Simulation summary

crystal & system & functional & remark & C-H distance in the transition state (breaking bond) [Å] & magnitude of the transition state's imaginary frequency (rigid slab) [cm-1] & net Bader charge on the adsorbate in the transition state [e] & zero-point correction to the forward barrier [eV] \\
\hline
reaction Ir(MeCp)(chd)* → Ir(cyclo[C(CH2)CHCHCHCH])(chd)* + H* on Ir(100) & chd: 1,3-cyclohexadiene & rev-vdW-DF2 & - & 1.37 & 413 & 0.18 & -0.15 \\
the reaction MoCp2Cl2* → Mo(cyclo[CCHCHCHCH])CpCl2* + H* on Mo(110) precovered with 11.4 Si per nm² & 1.75 nm² cell & rev-vdW-DF2 & the surface itself rearranges & 1.37 & 651 & -0.62 & -0.19 \\
Ni(CH$_{2}$CHCH$_{2}$)$_{2}$(ad) → Ni(CH$_{2}$CHCH$_{2}$)(CH$_{2}$CHCH)(ad) + H(ad) on Al/Ni-terminated NiAl(110) precovered with CH$_{3}$ at 6.4 × 10¹⁴ cm⁻² & surface cell area 0.94 nm² & rev-vdW-DF2 & the barrier may be far too high, as the path may not begin at the reactant's lowest pose & 1.68 & 791 & -0.89 & -0.15 \\